Simulation summary

Within r²SCAN+rVV10, a La3 Nd2 Sn4(102) slab [P21/c] is found to have a work function of 3.39 eV. A (0001)-oriented surface of telluronevskite (Bi3TeSe2) was studied in r²SCAN+rVV10, where its work function equals 4.48 eV. a Fe1 Ga2 Mn1(213) slab [I4/mmm] was studied in r2SCAN, where its work function equals 4.36 eV. Within r2SCAN, the (11-20) surface of PdAg6 [R-3m] is found to have a work function of 4.40 eV. Within r²SCAN+rVV10, a Cu1 Ra1(0001) slab [P63/mmc] is found to have a work function of 2.55 eV. Within r2SCAN, a cobalt arsenide(10-12) slab [P63/mmc] is found to have a work function of 5.14 eV. The (0001) surface of Hf5GaSn3 [P63/mcm] was studied in r2SCAN, where its work function equals 4.00 eV. Within r2SCAN, the (201) surface of TaNb6Ga [Pm-3] is found to have a work function of 4.21 eV. Within r²SCAN+rVV10, an In1 Sb1 Se1(001) slab [C2/m] is found to have a work function of 5.25 eV. Within r2SCAN, a Pd1 Pt4(101) slab [I4/m] is found to have a work function of 5.20 eV. a Bi1 Li1 Pd1(110) slab [F-43m] was studied in r2SCAN, where its work function equals 4.10 eV. Within r²SCAN+rVV10, the (211) surface of SrCu [Pm-3m] is found to have a work function of 2.42 eV. Within r2SCAN, a (102)-oriented surface of umangite (Cu3Se2) is found to have a work function of 5.17 eV. a S2 Se1 Zr2(111) slab [Fddd] was studied in r2SCAN, where its work function equals 4.57 eV. Within r2SCAN, a L12 yttrium trialuminide(210) slab is found to have a work function of 3.39 eV. Within r2SCAN, a C2 Zr3(01-15) slab [R-3m] is found to have a work function of 3.53 eV. a Pt8 Re1(301) slab [I4/mmm] was studied in r2SCAN, where its work function equals 5.62 eV. a Hg1 Pd1(100) slab [P213] was studied in r2SCAN, where its work function equals 4.60 eV. Within r2SCAN, the (110) surface of Hf3Ni4As4 [Immm] (no spin) is found to have a work function of 3.62 eV. The (20-1) surface of Nb2NiGe2 [C2/m] (no spin) was studied in r2SCAN, where its work function equals 4.49 eV. Within r2SCAN, a L21 Co2CrGa(210) slab is found to have a work function of 4.18 eV. an Al4 Ce1 Co1(012) slab [Pmma] was studied in r2SCAN, where its work function equals 4.03 eV. Within PBEsol, a C15 NdIr2(210) slab is found to have a work function of 3.74 eV. Within PBEsol, a Bi1 Ca1 Rh1(100) slab [Pnma] is found to have a work function of 4.03 eV. a Ca2 Cu1 Pd3(20-25) slab [R-3m] was studied in r²SCAN+rVV10, where its work function equals 3.31 eV. a Ta4 W1(310) slab [I4/m] was studied in r2SCAN, where its work function equals 4.85 eV. The (118) surface of Pt7CdGe2 [I4/mmm] was studied in r2SCAN, where its work function equals 5.13 eV. a P6 Ta5(11-24) slab [P63/mcm] was studied in r2SCAN, where its work function equals 4.58 eV. Within r2SCAN, a Mo1 Os1 Ta2(331) slab [Fm-3m] is found to have a work function of 4.19 eV. Within r2SCAN, a Ge2 La1 Mg6(112) slab [P4/mmm] is found to have a work function of 3.90 eV. a Ba1 Mn4 O8(121) slab [I4/m] was studied in r2SCAN, where its work function equals 4.24 eV. an Er1 Pt1(001) slab [Pnma] was studied in r2SCAN, where its work function equals 3.32 eV.